* HfO2, tetragonal, S.G. P42/nmc, cation sites 3.12% In and 3.12% Nb, zero stress, one Hf30InNbO64 special quasirandom structure (SQS): r2SCAN+rVV10 O effective coordination number 3.2, mean O bond length 2.129 Å
* monoclinic (P21/c) Hf0.5Zr0.5O2 with Sc on 6.25% of the cation sites and compensating vacancies on 1.56% of the O sites, clamped to the polar phase's (111) plane at -1% biaxial strain, in its own lowest orientation, one quasi-random Hf15Zr15Sc2O63 cell: r2SCAN+rVV10 (remark: the monoclinic phase is strongly distorted) O effective coordination number 3.3, mean O bond length 2.123 Å
* Ca-doped monoclinic Hf0.5Zr0.5O2 (P21/c) with Ca on 6.25% of cation sites and charge-compensating vacancies on 3.12% of O sites, epitaxially strained to the (001) plane of the polar phase at +2% biaxial strain, in its own lowest-energy orientation, single Hf15Zr15Ca2O62 SQS: r2SCAN+rVV10 O effective coordination number 3.4, mean O bond length 2.133 Å
* strontium-doped tetragonal Hf0.5Zr0.5O2 (space group P42/nmc) with Sr on 3.12% of its cation sites and compensating vacancies on 1.56% of its O sites, epitaxially strained to the (001) plane of the polar phase at -1% biaxial strain, in its own lowest-energy orientation, single Zr16Hf15SrO63 SQS: r2SCAN+rVV10 O effective coordination number 3.3, mean O bond length 2.139 Å